Computed values

| crystal | case | functional | remark | lower limit of the common logarithm of the Cu(111)-to-HfO2 uptake-rate ratio at 400 °C | lower limit of the common logarithm of the Cu(111)-to-HfO2 uptake-rate ratio at 550 °C | upper bound for the uptake rate on Cu(111) relative to that on HfO2, as log10, at 400 °C | upper bound for the uptake rate on Cu(111) relative to that on HfO2, as log10, at 550 °C |
|---|---|---|---|---|---|---|---|
| pair of bare Cu(111) and, as its reference, amorphous HfO2 with 6.7 OH/nm² | initial uptake of MoO2Cl2 after the inhibitor butylphosphonic acid (100 Pa; a full layer wherever it stays), precursor gas at 10 Pa | transition-state theory on optB88-vdW//r²SCAN+rVV10 (no better than guessing on published processes) | r2SCAN+rVV10 missed its lab check on sticking probabilities; first steps on ideal surfaces, not a film's selectivity; one patch of a glass that a learned potential made; the limits are for a further step that takes 1 s or no time; this approach missed its lab check on selectivity; uptake on Cu(111) is rough; uptake on HfO2 is rough | -10.1 | -10.5 | -8.4 | -6.7 |